Ga2PtK [R-3m] by r²SCAN+rVV10 → magnetic moment 0.0 μB/atom
Co5Ta [F-43m] by r2SCAN → volume 12 Å³/atom